Simulation summary

When orthorhombic Ti2NbMo3 [Imma, no. 74] is calculated with r2SCAN, the CIE L* is 78, the CIELAB a* is 1, the CIELAB b* is -1 and the C* value in CIELAB color space is 1.